Simulation summary

Ni3S [C2/m], pressurized to 5 GPa | DFT (r2SCAN) | a-axis lattice constant 7.843 Å | lattice parameter b 3.465 Å | c lattice constant 6.863 Å | crystallographic density D_x 7.616 g/cm^3 | mean NN distance 2.184 Å | shortest Ni–neighbor distance in the first coordination shell 2.156 Å
CoAgCu3 [R3m], ε_biax = -1% in the (0001) plane | DFT (r2SCAN) | a-axis lattice constant 2.590 Å | c lattice constant 32.41 Å | crystallographic density D_x 9.462 g/cm^3 | mean NN distance 2.540 Å | shortest Co–neighbor distance in the first coordination shell 2.531 Å | longest Co–neighbour distance in the first coordination sphere 2.590 Å
InCoGaF6 [C2] | DFT (PBEsol) | VRH shear modulus G 13.01 GPa | Young's modulus E in the Hill approximation 35.20 GPa | ν_H 0.352 | longitudinal wave velocity of the polycrystalline aggregate 3.693 km/s | S-wave velocity of the polycrystalline material 1.763 km/s | elastic Debye temperature θ_D 235.5 K
Cd2WNbN4 [P-6m2], pressurized to 7.5 GPa | PET-OMat-S (machine-learned potential) | atomic volume 11.5 Å³/atom